In2Ga4P3Sb3 (space group Pmm2, #25), Mg substituting for Ga (next to 4 Sb), 1 in 8 by PET-MAD-S 1.6 (machine-learned potential) -> substitution energy E_sub 0.16 eV
VTaC2 (space group I41/amd, #141), W substituting for Ta, 1 in 8 by PET-OMat-S (machine-learned potential) -> substitution energy E_sub 1.35 eV
γ-Si3N4, Ga substituting for Si (4-fold site), 1 in 12 by vdW-DF (remark: doubtful: it includes the strain energy of another functional's geometry) -> substitution energy E_sub 2.89 eV
Ge5Si (space group R3, #146), Ga substituting for Si (site 2 of 2), 1 in 4 by PBE -> substitution energy E_sub 0.02 eV
CoNiCu4 (space group R-3m, #166), Pd substituting for Ni, 1 in 4 by SevenNet-0 (machine-learned potential) (remark: doubtful: it relaxed to a cell whose proportions differ from the given one's by over 8%) -> substitution energy E_sub -0.59 eV
rocksalt HfC, Mn substituting for Hf, 1 in 16 by LDA (remark: doubtful: it includes the strain energy of another functional's geometry) -> substitution energy E_sub 4.20 eV
kesterite Cu2ZnSnS4, Cr substituting for Sn, 1 in 4 by SevenNet-0 (machine-learned potential) -> substitution energy E_sub -0.20 eV
NbMoRu2 (space group P4/mmm, #123), Zr substituting for Nb, 1 in 8 by PBE (remark: doubtful: it includes the strain energy of another functional's geometry) -> substitution energy E_sub -0.40 eV
In3AlP4 (space group P-42m), Cd substituting for Al, under -2.4% of biaxial strain in the (001) plane, 1 in 4 by r2SCAN+rVV10 (remark: doubtful) -> substitution energy E_sub 1.95 eV
Ti7PtSi8 (space group Pm, #6), As substituting for Si (site 1 of 8), 1 in 16 by r2SCAN (remark: doubtful: it includes the strain energy of another functional's geometry) -> substitution energy E_sub 0.44 eV
Zn2PBr (space group R3m, #160), S substituting for P, under +1% of biaxial strain in the (0001) plane (on the ordered crystal's own axes), 1 in 7 by PBE -> substitution energy E_sub -0.25 eV
Zr2Rh (space group I4/mcm, #140), Au substituting for Rh, 1 in 8 by PBEsol -> substitution energy E_sub 0.38 eV
ordered Mg0.25Zn0.75O (space group P3m1, #156), Cu substituting for Mg, 1 in 4 by PBEsol -> substitution energy E_sub 5.08 eV
Zr2CS MAX phase, N substituting for C, 1 in 8 by PET-OMat-S (machine-learned potential) -> substitution energy E_sub -1.27 eV
Ga5Al2PAs6 (space group Cm, #8), Te substituting for As (site 5 of 6), 1 in 18 by PBE+D4 (remark: doubtful: it includes the strain energy of another functional's geometry) -> substitution energy E_sub 0.99 eV
ordered In1.5Ga0.5S3 (space group R3, #146), Ge substituting for In (site 3 of 3), 1 in 9 by PBEsol -> substitution energy E_sub 1.18 eV
orthorhombic GeS (space group Pnma, #62), Te substituting for S, 1 in 16 by rev-vdW-DF2 -> substitution energy E_sub 0.97 eV
wurtzite Si0.5Ge0.5, As substituting for Ge, 1 in 18 by optB88-vdW (remark: doubtful: it includes the strain energy of another functional's geometry) -> substitution energy E_sub 0.59 eV
body-centered cubic Mo, substitutional Sn dopant, 1 in 32 by r2SCAN -> substitution energy E_sub 0.55 eV
SbNbS4 (space group P-6m2, #187), Ti substituting for Nb, 1 in 4 by r2SCAN (remark: doubtful: it includes the strain energy of another functional's geometry) -> substitution energy E_sub -0.39 eV
ordered WS1.25Te0.75 (space group Cm, #8), Ta substituting for W (next to 5 S and 1 Te), 1 in 8 by PBE+D3(BJ) -> substitution energy E_sub -0.95 eV
cotunnite-type CaH2, Cu substituting for Ca, 1 in 8 by MACE-MPA-0 (machine-learned potential) -> substitution energy E_sub 2.87 eV
CoPtSi2 (space group Pmc21, #26), Fe substituting for Co, 1 in 8 by PBE -> substitution energy E_sub 0.29 eV
ordered InP0.5Sb0.5 (space group R3m, #160), Sn substituting for Sb, 1 in 7 by PBEsol -> substitution energy E_sub 0.64 eV
AlB2-type YB2, Sc substituting for Y, 1 in 8 by WC (remark: doubtful: it includes the strain energy of another functional's geometry) -> substitution energy E_sub -0.46 eV
InGa2Al2As5 (space group Imm2, #44), Fe substituting for Ga (site 2 of 2), 1 in 6 by PBE (remark: doubtful) -> substitution energy E_sub 1.78 eV
SrPbNb2O6 (space group Fm-3m), Tl substituting for Pb, 1 in 4 by rSCAN (remark: doubtful: it includes the strain energy of another functional's geometry) -> substitution energy E_sub -1.20 eV
ordered W0.5Mo0.5N (space group P63/mmc, #194), O substituting for N, 1 in 16 by PBEsol -> substitution energy E_sub 0.02 eV
TaMoS2Se2 (space group P-6m2, #187), Fe substituting for Mo, under -3% of biaxial strain in the (0001) plane (on the ordered crystal's own axes), 1 in 4 by LDA (remark: doubtful: it includes the strain energy of another functional's geometry) -> substitution energy E_sub 2.80 eV
LuAl3O6 (space group R3, #146), Hg substituting for Al (site 1 of 3), 1 in 12 by r2SCAN (remark: doubtful: it includes the strain energy of another functional's geometry) -> substitution energy E_sub 9.53 eV
HfTa2C3 (space group I4/mmm, #139), Mo substituting for Hf, 1 in 5 by PBEsol -> substitution energy E_sub 2.10 eV
ScAlO3 (space group R3c, #161), In substituting for Al, 1 in 8 by PBE (remark: doubtful: it includes the strain energy of another functional's geometry) -> substitution energy E_sub 4.45 eV